Simulation summary

According to r2SCAN meta-GGA, rammelsbergite (NiAs2) (Pnnm) (-0.8% biaxial strain in the (001) plane) has a lattice constant a of 4.711 Å, a lattice constant b of 5.723 Å, a lattice constant c of 3.584 Å, a density of 7.168 g/cm³, a mean distance to the nearest neighbour of 2.333 Å and a shortest distance from As to its first shell of neighbours of 2.333 Å. When NiAs2 (oP6, Pnnm) is measured, a = 4.79 Å (on the paper's own axes). When unstrained NiAs2 (rammelsbergite, Pnnm) is measured, the density is 7.1 g/cm³ (specific gravity).